Calculated properties

When Ca2FeMoO6 in P21/c is calculated with r2SCAN+U, the ΔHf is -2.55 eV/atom.